Simulation summary

antipolar o-Hf$_{0.5}$Zr$_{0.5}$O$_2$ (100) film (Pbca, freestanding, 6 cation layers thick), Miller indices referred to a 10.0 × 5.2 × 5.1 Å cell, alternating Hf and Zr planes, 2 HF adsorbed per 27 Å² cell on each surface; HSE06 on r2SCAN+rVV10 geometries (remark: this method missed its lab check; sensitive to the arrangement of H; the k-mesh can miss a band edge); depth of the bulk valence band maximum below the average of the two surface vacuum levels 8.90 eV